First-principles data

According to rev-vdW-DF2, MoHf10Ge5 (No. 38) (distant dopant pair) has an electronic density of states near the Fermi level (within about 0.4 eV) of 0.697 states/eV per atom.

According to r2SCAN, neutral antisite Ti on the Ta sublattice in AlTaTiN (No. 187) (32 atoms/cell) has an electronic density of states near the Fermi level (within about 0.4 eV) of 0.402 states/eV per atom.

According to MS0, the neutral Zn self-interstitial in Sn2Zn3Pt2 (No. 194) (42 atoms/cell) has an electronic density of states near the Fermi level (within about 0.4 eV) of 0.243 states/eV per atom.

According to HSEsol, a neutral In-on-Y antisite in YCoIn5 (P4/mmm) (28-atom cell) has an electronic density of states near the Fermi level (within about 0.4 eV) of 0.362 states/eV per atom.

At the HISS level, a Zr atom occupying a Ti lattice site (next to 8 Al, 1 Ta and 3 Ti) in Al6TaTi5 (No. 65) (1/15 substitution) shows an electronic density of states near the Fermi level (within about 0.4 eV) of 0.445 states/eV per atom.

According to rVV10, Sb substituting for Te (site 3 of 4) in Nb2MoSe2Te4 (P3m1) (1 in 16) (remark: doubtful: the cells may differ in a second way, such as a distortion that only some of them made, so their differences needn't come from the stated change) has an electronic density of states near the Fermi level (within about 0.4 eV) of 0.658 states/eV per atom.

According to BEEF-vdW, the neutral La vacancy in ZnPdLa2As2O2 (No. 115) (32 atoms/cell) has an electronic density of states near the Fermi level (within about 0.4 eV) of 0.381 states/eV per atom.

At the HSE06 level, In substituting for Pd (site 1 of 5) in CrPd14Ag (P4/mmm) (1 in 28) shows an electronic density of states near the Fermi level (within about 0.4 eV) of 0.566 states/eV per atom, a spin polarization near the Fermi level of 53.26 % and a maximum local spin moment of 3.701 μB.

According to HSE06, Cd substituting for Mg in BaCaMgAu2 (I-4m2) (1 in 5) has an electronic density of states near the Fermi level (within about 0.4 eV) of 0.522 states/eV per atom.

At the PBEsol level, InGa3As3Bi (Cm) shows an electronic density of states near the Fermi level (within about 0.4 eV) of 0.194 states/eV per atom.

At the EV93 level, GaCuPd4As (No. 123) shows an electronic density of states near the Fermi level (within about 0.4 eV) of 0.417 states/eV per atom.

At the PBEsol level, AuSO4 (No. 82) (remark: doubtful: the average over energy may be far from the value at the Fermi level itself, and can even change the other way) shows an electronic density of states near the Fermi level (within about 0.4 eV) of 0.422 states/eV per atom.